Calculated properties

HfTaN2 (R-3m) was studied in r2SCAN meta-GGA, where its density equals 14.53 g/cm³, its energy above competing phases equals 197 meV/atom, its cohesive energy equals 7.42 eV/atom and its states at Fermi level equals 0.32 per eV per atom.

In experiments on TeI (P-1), the density is 5.41 g/cm³ (α, single crystal, observed density, direct density measurement). Within r2SCAN+rVV10, α-TeI is found to have a density of 5.42 g/cm³, an energy above competing phases of 8 meV/atom and a cohesive energy of 2.06 eV/atom.

In the lab, NbAl3 (I4/mmm) shows a density of 4.54 g/cm³. NbAl3 (Pm-3m) was studied in r2SCAN meta-GGA, where its density equals 4.60 g/cm³, its energy above competing phases equals 166 meV/atom, its cohesive energy equals 4.62 eV/atom and its states at Fermi level equals 0.50 per eV per atom.

LiNi4O8 (Cm) was studied in r2SCAN meta-GGA, where its density equals 5.20 g/cm³, its energy above competing phases equals 71 meV/atom and its cohesive energy equals 4.37 eV/atom.

InAlTeO6 (#3) was studied in r2SCAN meta-GGA, where its density equals 6.15 g/cm³ and its cohesive energy equals 4.72 eV/atom.

Within r2SCAN meta-GGA, CsCuHgTe2 (#119) is found to have a density of 6.66 g/cm³ and a cohesive energy of 2.39 eV/atom.

Measurements on PbBi2Te2S2 (aleksite, trigonal) find a density of 7.8 g/cm³ (calculated from X-ray cell). Within rev-vdW-DF2, PbBi2Te2S2 (#166) is found to have a density of 7.41 g/cm³ and an energy above competing phases of -2 meV/atom.

Ti2Fe4Zn (#191) was studied in r2SCAN meta-GGA, where its density equals 6.70 g/cm³, its energy above competing phases equals 132 meV/atom, its cohesive energy equals 4.28 eV/atom and its states at Fermi level equals 0.63 per eV per atom.

Within r2SCAN+rVV10, K2PdI4 (#123) is found to have a density of 4.05 g/cm³, an energy above competing phases of 34 meV/atom and a cohesive energy of 2.78 eV/atom.

LiCoSi2O6 (#1) was studied in r2SCAN+U, where its density equals 3.61 g/cm³.

ZnCo3Fe8O16 (P1) was studied in r2SCAN+U, where its density equals 5.26 g/cm³ and its energy above competing phases equals 10 meV/atom.

Within r2SCAN meta-GGA, Li2MnS2 (Fdd2) is found to have a density of 2.42 g/cm³, an energy above competing phases of 27 meV/atom and a cohesive energy of 3.79 eV/atom.